Computed values

| crystal | symmetry | case | theory | remark | result |
|---|---|---|---|---|---|
| InGaZnO4 (IGZO) | P2/m | Sn_Ga–V_O complex, Ga and Zn ordered in rows, charge +1, on the O site with 2 Ga at 1.88 to 2.15 Å and 2 Zn at 1.97 Å, atom: Sn with 4 O at 2.07 to 2.25 Å, part of the defect | HSE06 ΔSCF on r2SCAN geometries | such values missed their lab check, which had only other elements | core-level Sn 3d binding-energy shift (relative to Sn on Ga's site at charge +1) -0.86 eV |
| monoclinic hafnia | - | Sn_Hf–Sn_Hf complex, charge 0, atom: Sn with 7 O at 2.04 to 2.43 Å, part of the defect | HSE06 ΔSCF on r2SCAN geometries | such values missed their lab check, which had only other elements | core-level Sn 3d binding-energy shift (relative to Sn on Hf's site at charge 0) 0.01 eV |
| diamond-cubic germanium | - | Sn_Ge–V_Ge complex, at the measured lattice, charge -2, atom: Sn with 6 Ge at 2.84 to 2.85 Å, part of the defect | HSE06 ΔSCF on r2SCAN geometries | such values missed their lab check, which had only other elements; one k-point can split like atoms by about 0.3 eV | core-level Sn 3d binding-energy shift (relative to Sn on Ge's site at charge 0) -0.23 eV |
| rutile SnO2 | P42/mnm | Pd on Sn's site, charge 0, atom: Sn with 6 O at 2.05 to 2.07 Å, 3.2 Å from the defect | r2SCAN ΔSCF | such values missed their lab check, which had only other elements | core-level Sn 3d binding-energy shift (relative to the perfect crystal) -0.09 eV; initial-state part of the Sn 3d shift (relative to the perfect crystal) -0.04 eV; final-state (screening) part of the Sn 3d shift (relative to the perfect crystal) -0.05 eV |
| diamond cubic silicon | - | S_Si–Sn_Si complex, charge +2, atom: Sn with 3 Si at 2.53 Å and 1 S at 2.69 Å, part of the defect | r2SCAN ΔSCF | such values missed their lab check, which had only other elements; one k-point can split like atoms by about 0.3 eV; less sure, as charge may have moved towards the hole | core-level Sn 3d binding-energy shift (relative to Sn on Si's site at charge 0) 1.36 eV; final-state (screening) part of the Sn 3d shift (relative to Sn on Si's site at charge 0) 0.02 eV |
| quartz (silica) | P3_221 | Sn_Si–O_i complex, charge -2, atom: Sn with 5 O at 1.95 to 2.04 Å, part of the defect | HSE06 ΔSCF on r2SCAN geometries | such values missed their lab check, which had only other elements | core-level Sn 3d binding-energy shift (relative to Sn on Si's site at charge 0) -2.74 eV |
| B4 zinc oxide | - | Ga_Zn–Sn_Zn complex, charge +1, atom: Sn with 4 O at 2.12 to 2.47 Å, part of the defect | r2SCAN ΔSCF | such values missed their lab check, which had only other elements | core-level Sn 3d binding-energy shift (relative to Sn on Zn's site at charge +2) -1.91 eV; initial-state part of the Sn 3d shift (relative to Sn on Zn's site at charge +2) -1.44 eV; final-state (screening) part of the Sn 3d shift (relative to Sn on Zn's site at charge +2) -0.47 eV |
| wurtzite gallium nitride | P6_3mc | Sn_Ga–N_i complex, charge 0, atom: Sn with 5 N at 2.05 to 2.08 Å, part of the defect | HSE06 ΔSCF on r2SCAN geometries | such values missed their lab check, which had only other elements | core-level Sn 3d binding-energy shift (relative to Sn on Ga's site at charge +1) -0.90 eV |